Computed values

palladium monotelluride, (11-20)-oriented film, about 10 Å thick, with platinum in place of the outermost palladium
functional: TM
vacuum work function: 4.7 eV

InCrO$_{2}$ (indium chromium oxide) (R-3m), (11-20)-oriented surface, 4.5 Å thin film
functional: r2SCAN
vacuum work function: 3.9 eV

Ca-Mg-Ag compound CaMg$_{5}$Ag$_{2}$ (Immm), (010)-oriented surface, 13.0 Å thin film
functional: PBEsol
vacuum work function: 3.4 eV

La3RhAl3Sn2 (P-62m), (10-10) surface, 19.3 Å film
functional: rev-vdW-DF2
vacuum work function: 3.2 eV